Computed values

stannite Cu2ZnGeSe4, W replacing Cu, 1 in 8; MS1 (remark: doubtful: it includes the strain energy of another functional's geometry); ΔE_sub: 3.46 eV
UReB3 in P6_3/mmc, Sr replacing U, 1 in 6; r2SCAN; ΔE_sub: 3.35 eV
HfZrVSe6 in R3; rev-vdW-DF2; magnetization M: 0.13 μB/atom
LiAgIn4Se6I2 in P1; PET-MAD-S 1.6 (machine-learned potential); compression modulus: 24 GPa